With r²SCAN, we obtain for recoil-free γ-ray resonance absorption by neptunium-237 in CsNpI4 (#15) an isomer shift against NpAl2 (Np) of 28 mm/s.